AuPb2 contact on 4H-SiC(0001) by r²SCAN => interface energy 1.71 J/m²